| crystal | case | method | remark | reaction threshold energy from thermochemistry at 0 K [eV] |
|---|---|---|---|---|
| gas-phase ion-pair formation e⁻ + SnMe(OMe)2 → SnMe(OMe)⁻ + OCH3⁺ (rearranged) + e⁻ | - | ωB97M-V//ωB97X-D3(BJ) | not checked against measurements | 8.28 |
| dipolar dissociation (DD) channel e⁻ + LuOCl → O⁻ + [LuCl]⁺ + e⁻ (gas phase) | - | r2SCAN-D4//ωB97X-D3(BJ) | not checked against measurements | 11.45 |
| gas-phase dissociative electron attachment e⁻ + In(NHMe) → In⁻ + NHMe | - | ωB97M-V//ωB97X-D3(BJ) | not checked against measurements; an atom's spin-orbit lowering may be too small | 2.43 |
| gas-phase electron-impact dissociative ionization IrFCl + e⁻ → Cl⁺ + IrF + 2e⁻ | - | PBE0-D3(BJ)//ωB97X-D3(BJ) | not checked against measurements; includes a large, rough spin-orbit shift | 17.12 |
| electron-attachment-induced fragmentation of vapor-phase CoI2 into CoI⁻ and neutral I | - | CCSD(T)//ωB97X-D3(BJ) | not checked against measurements; a ground state's spin is unsure | 1.45 |
| THF-loss channel leading to GeH2⁻ in gas-phase DEA to GeH2·THF | thf: tetrahydrofuran | ωB97M-V//ωB97X-D3(BJ) | not checked against measurements | -0.26 |
| gas-phase dissociative electron attachment e⁻ + GeCl3(NEtMe) → GeCl2(NEtMe) + Cl⁻ | - | B2GP-PLYP-D3(BJ)//ωB97X-D3(BJ) | not checked against measurements | 0.25 |
| gas-phase electron-impact dissociative ionization TaOI + e⁻ → O⁺ + TaI + 2e⁻ | - | ωB97M-V//ωB97X-D3(BJ) | not checked against measurements; a ground state's spin is unsure | 22.03 |
| gas-phase electron–TaO(OH)2 collision process yielding the Ta(OH)2⁺ fragment ion, a neutral O atom and 2 free electrons | - | PBE0-D3(BJ)//ωB97X-D3(BJ) | not checked against measurements; a ground state's spin is unsure | 14.66 |
| dissociative attachment process e + NiCl2(OH2) → Cl⁻ + NiCl(OH2) in the gas phase | - | CCSD(T)//ωB97X-D3(BJ) | not checked against measurements | -0.27 |
| gas-phase dissociative ionization e⁻ + SeH(OEt) → SeH⁺ + OEt + 2 e⁻ | - | r2SCAN-D4//ωB97X-D3(BJ) | not checked against measurements; a structure keeps a stray imaginary mode | 11.78 |
| gas-phase dissociative ionization e⁻ + MoCl5(OMe2) → MoCl5 + Me2O⁺ + 2 e⁻ | - | PBE0-D3(BJ)//ωB97X-D3(BJ) | not checked against measurements | 10.19 |
| F⁻ formation from gaseous CF2=CH by electron-induced ion-pair dissociation, leaving C2HF⁺ | parent molecule: 2,2-difluorovinyl radical | r2SCAN-D4//ωB97X-D3(BJ) | not checked against measurements | 10.63 |
| gas-phase electron-impact dissociative ionization TaOF2 + e⁻ → O⁺ + TaF2 + 2e⁻ | - | CCSD(T)//ωB97X-D3(BJ) | not checked against measurements; a ground state's spin is unsure | 21.52 |
| gas-phase dissociative electron attachment e⁻ + dmamp → (CH3)2NCH2C(CH3)2 + O⁻ | parent molecule: 1-dimethylamino-2-methyl-2-propoxyl radical | PBE0-D3(BJ)//ωB97X-D3(BJ) | not checked against measurements | 2.56 |
| gas-phase dissociative electron attachment e⁻ + RuCp(CO) → RuCp⁻ + CO | - | PBE0-D3(BJ)//ωB97X-D3(BJ) | not checked against measurements; a ground state's spin is unsure | 1.96 |
| gas-phase dissociative electron attachment e⁻ + ZnMe(O2CH) → Zn(O2CH)⁻ (rearranged) + CH3 | - | CCSD(T)//ωB97X-D3(BJ) | not checked against measurements | 1.31 |
| gas-phase electron-impact dissociative ionization TiF2Cl + e⁻ → Cl⁺ + TiF2 + 2e⁻ | - | B2GP-PLYP-D3(BJ)//ωB97X-D3(BJ) | not checked against measurements | 17.65 |
| electron-attachment-induced fragmentation of vapor-phase SiH2I into SiH2⁻ and neutral I | - | PBE0-D3(BJ)//ωB97X-D3(BJ) | not checked against measurements | 1.29 |
| gas-phase dissociative electron attachment e⁻ + GeMe3(SMe) → GeMe2(SMe) + CH3⁻ | - | B2GP-PLYP-D3(BJ)//ωB97X-D3(BJ) | not checked against measurements | 3.33 |
| the gas-phase dissociative electron attachment e⁻ + GeF3(OH) → GeF3⁻ + OH | - | ωB97M-V//ωB97X-D3(BJ) | not checked against measurements | 0.53 |
| gas-phase dissociative electron attachment e⁻ + Rh(C5Me5)(CO)2 → Rh(C5Me5)(CO)⁻ + CO | - | B2GP-PLYP-D3(BJ)//ωB97X-D3(BJ) | not checked against measurements | 1.17 |
| polar dissociation of an isolated Te(NH2)2 molecule to Te(NH2)⁺ and NH2⁻ by electron impact | - | CCSD(T)//ωB97X-D3(BJ) | not checked against measurements; a ground state's spin is unsure | 9.74 |
| gas-phase ion-pair formation e⁻ + BCl(NEt2) → BCl⁻ + NEt2⁺ (rearranged) + e⁻ | - | PBE0-D3(BJ)//ωB97X-D3(BJ) | not checked against measurements | 8.89 |
| gas-phase electron-impact dissociative ionization HfH2Cl2 + e⁻ → H⁺ + HfHCl2 + 2e⁻ | - | PBE0-D3(BJ)//ωB97X-D3(BJ) | not checked against measurements | 16.81 |
| gas-phase dissociative ionization e⁻ + PbMe → Pb⁺ + CH3 + 2 e⁻ | - | PBE0-D3(BJ)//ωB97X-D3(BJ) | not checked against measurements | 8.61 |
| gas-phase ion-pair formation e⁻ + CrO2HEt → CrO2Et⁺ + H⁻ + e⁻ | - | PBE0-D3(BJ)//ωB97X-D3(BJ) | not checked against measurements | 10.58 |
| dissociative ionization of gaseous (SiF3)2O by electron impact to give rearranged SiF3OSiF2⁺, neutral F and 2 outgoing electrons | parent molecule: hexafluorodisiloxane | r2SCAN-D4//ωB97X-D3(BJ) | not checked against measurements | 15.28 |
| gas-phase dissociative ionization e⁻ + TeH(vinyl) → TeH⁺ + C2H3 + 2 e⁻ | - | PBE0-D3(BJ)//ωB97X-D3(BJ) | not checked against measurements | 11.63 |
| gas-phase ion-pair formation e⁻ + Si(OH)(OtBu)2 → Si(OtBu)2⁺ + OH⁻ + e⁻ | - | PBE0-D3(BJ)//ωB97X-D3(BJ) | not checked against measurements | 9.61 |
| gas-phase ion-pair formation e⁻ + SiHEt3 → SiEt3⁺ + H⁻ + e⁻ | - | B2GP-PLYP-D3(BJ)//ωB97X-D3(BJ) | not checked against measurements | 9.35 |
| the gas-phase dissociative ionization e⁻ + OsF → Os + F⁺ + 2 e⁻ | - | PBE0-D3(BJ)//ωB97X-D3(BJ) | not checked against measurements; includes a large, rough spin-orbit shift | 21.87 |